Simulation summary

Si-Si scission of SiH2(NH2)-SiH3 by HF, aqueous phase, Si-rich SiN_x cluster model, 3 additional explicit water molecules, 1 M etchant, associative mechanism
functional: ωB97M-V/SMD//B3LYP-D4
remark: this method missed its lab check; the change with temperature is unreliable; probably overstates the barrier, as another protonated group would leave first
overall free-energy barrier ΔG‡ (80 °C, largest climb from the reactants or any earlier minimum): 86.2 kJ/mol
log10 of the pseudo-first-order Eyring rate constant per bond in s⁻¹ at 80 °C and 1 mol/L etchant: 0.1

Ti3AlC(001)/a-HfO2/Ti3AlC(001) stack, Hf atom (bonded to 6 O at 2.03 to 2.29 Å and 1 Al at 3.33 Å; 4.0 Å from the defect's centre; 2.8 Å into the amorphous HfO2 from the electrode's outer plane) at C on O's site (0.4 Å outside the electrode's outer plane) in a stack
functional: PBEsol ΔSCF on r²SCAN geometries
remark: atoms' shifts narrowly missed their lab check; one small model of the interface; includes a wider rearrangement of the stack; atoms move off their sites; the stack's own moments are left out; a final state screened by an electron from the metal, up to 1 eV under the poorly screened one; the oxide's binding energies are probably too high
Fermi-referenced Hf 4f binding energy of the solid minus the vacuum-referenced value for HfF4 gas: -8.67 eV

elementary step *SiH3N(C(CH3)(NCH(CH3)2))(CH(CH3)2) → *SiH2N(C(CH3)(NCH(CH3)2))(CH(CH3)2) + *H on the Ni/Si termination of NiSi(111)
functional: rev-vdW-DF2
remark: this method missed its lab check; a lower, chelated state may have been missed
forward barrier Ea,fwd, referenced to the adsorbed reactant: 0.21 eV

baddeleyite (ZrO2), C_O-Ge_Zr pair, minimum-energy configuration at every charge state
functional: DD-r²SCAN
remark: not checked against measurements
lowest principal value of the force dipole tensor at defect charge q = +2, Fermi level at the top of the valence band (positive when it dilates the crystal): -5.8 eV
intermediate principal double-force moment of the defect (elastic dipole, positive = expansive), charge +2, Fermi level at the top of the valence band: 14.1 eV
highest elastic dipole principal value for the defect with charge +2, Fermi level at the top of the valence band (expansion positive): 16.5 eV

SiOₓ glass (x = 1.75, simulated as Si40O70), reaction Si-Si + HCl → Si-Cl + H-Si of one molecule with one Si-Si bond, at one 2.35 Å bond picked for a low transition state, with the attacked Si bonded to 3 O and 1 Si, and the leaving Si to 3 O and 1 Si at angles of 105°, 112° and 116° to the bond, at the transition state
functional: r²SCAN+rVV10
remark: the glass is a bond-switching model; other bonds change too
imag. freq. (rest of host fixed): 713 1/cm
distance between the attacked and leaving Si atoms: 2.64 Å
distance from the molecule-derived Cl to the attacked Si site: 2.82 Å
distance between the Cl of the molecule and the transferred H: 1.81 Å
distance between the leaving-group silicon and the transferring hydrogen: 1.76 Å

the reaction Rh(CH2CHCH2)(CO)2* → Rh(CO)2* + CH2CHCH2* on Si-terminated MnP-type RhSi(011) (axes b < a < c) precovered with 20.2 Rh per nm², 1.58 nm² cell
functional: harmonic transition-state theory on RPBE//rev-vdW-DF2
remark: the surface itself rearranges; may be too fast, as any rise to the separated fragments isn't counted
common logarithm of the reaction probability per molecule striking the surface from the gas at 300 °C: 0.0

anatase TiO2 co-doped with 1 Y and 1 Sb on Ti sites per 16 formula units, stress-free C2 cell, most stable atomic arrangement found, axes from the ideal anatase lattice (a ≤ b), evaluated for a single domain at 0 K with strain clamped
functional: LDA
remark: the same calculation in r2SCAN+rVV10 missed its lab check; the cell is polar, so this may be a frozen ferroelectric's response
effective k value along b over ±1 MV/cm: 69.4
induced dipole moment per unit volume along b at 1 MV/cm (dielectrically stiffer sense): 4.76 μC/cm²
stored energy density at 1 MV/cm along the b axis for the stiffer field polarity: 2.25 J/cm³
electric-field-induced polarisation under 1 MV/cm in the more polarisable sense of the b axis: 7.36 μC/cm²
b-axis energy storage density (ESD) at 1 MV/cm in the softer sense: 2.63 J/cm³

orthorhombic Si2CN4 [Aea2], Pd_i defect, Δμi = 0 for all elements, relative to the elemental phases
functional: HSE06
remark: a lower state may be missing; a hybrid suits this metal reservoir poorly; not checked against measurements
E_form at the VBM (q = -2): 10.76 eV

bare Pt(111) surface, ordered monolayer of the sulfonic acid C12H26O3S (R-SO3H → RSO3* + ½ H2, R = dodecyl)
functional: BEEF-vdW on rev-vdW-DF2 geometries
remark: this kind of calculation missed its lab check; at one density or more, includes a rearrangement of the surface
coverage Γ of lowest E per molecule (tested at 3.75, 4.28 and 5): 3.75 molecules/nm²

Si-I, Au_Si-B_Si pair, total magnetic moment 1 μB for q = +1 and 2 μB for q = 0
functional: DD-r²SCAN
remark: the spin is unsure; from an extrapolated curve; such barriers missed their lab check, and real ones can be far lower
classical barrier to electron trapping by the defect in charge state +1, from configuration-coordinate curves: 2.23 eV
classical hole capture barrier at charge 0 from the configuration coordinate diagram: 0.10 eV

gas-phase insertion TS for W(CH3)6 + SiF2 → W(SiF2CH3)(CH3)5, singlet pathway
functional: ωB97X-V
abs(ν_imag): 96 1/cm
net Hirshfeld charge on the first reactant moiety: 0.02 e

amorphous multicomponent oxide with In, Ga and Zn cations in a mole ratio of 1:4:1, Zn atom (bonded to 4 O; 2.42 Å from the defect) at an O vacancy holding two H (charge 0; as two H on metals; the missing O was bonded to 2 Ga and 1 Zn; nearest metals Ga at 1.8 Å, Ga at 2.4 Å, Zn at 2.6 Å, Ga at 3.0 Å and Ga at 3.6 Å)
functional: r2SCAN
remark: not checked against measurements; a learned potential made the glass; includes a lasting rearrangement of the glass; with the core hole its sign may differ
Zn 1s XPS binding energy shift (initial-state approximation) referenced to the mean of all Zn sites in the defect-free film: 0.54 eV
Zn 1s binding energy shift without final-state effects, relative to the same atom in the absence of the defect: 0.52 eV

Se-doped β-Ga2O3 (C2/m, 1.11% of O sites substituted, 6.3×10²⁰ cm⁻³), periodic array of neutral dopants, site next to 3 Ga (1 tetrahedral), undoped r2SCAN lattice, no SOC
functional: TASK on r²SCAN geometries
remark: not checked against measurements
conduction electron group velocity as a fraction of the undoped band's at the filling level for one electron per dopant atom, corrected for folding by the dopant superlattice: 1.01
spectral weight retained by the unfolded CB at the energy that one electron per dopant would fill it to: 98 %
fraction of conduction-band weight on selenium at the level one electron per dopant would fill to: 0.8 %
percentage contribution of the replaced atom to the undoped conduction band, at the level it would fill to if each dopant gave one electron: 0.5 %

F-covered monoclinic HfO2(-111), 18.3 F atoms/nm², reaction Hf(hfac)* + F* + Hhfac(g) → Hf(hfac)2* + HF(g) at a top Hf atom (originally bonded to 6 F; already out on the surface, 6.3 Å from its lattice site), on a reconstructed surface, cell area 1.31 nm²
functional: HSE06-D3(BJ)//r²SCAN+rVV10
remark: not checked against measurements; crowded by its periodic images; the surface has many rebuilt forms, and lower ones may exist; the surface is metastable, as it has a lower form
ΔE_uptake of the ligand: -0.94 eV

Na-for-Ru substitution in amorphous Ru80P20, site average
functional: RPBE on r²SCAN geometries
remark: the same calculation in r2SCAN missed its lab check; a learned potential made the glass; only 1 site gave a value; sites were chosen for an easy hop of the host's atom
relative activation energy for vacancy hopping vs Ru (barrier difference less binding): -1.81 eV

reaction Al(CH3CH(CH2)CH3)2(iPr-amd)* → Al(CH3CH(CH2)CH3)(iPr-amd)* + CH3CH(CH2)CH3* on Al-terminated NiAl(100), iPr-amd: N,N'-diisopropylacetamidinate
functional: harmonic transition-state theory on RPBE//rev-vdW-DF2
lg(k_rev/s⁻¹) at 300 °C, site-normalised, unit coverages: -7.9
common logarithm of the reaction probability per molecule striking the surface from the gas at 300 °C: -22.9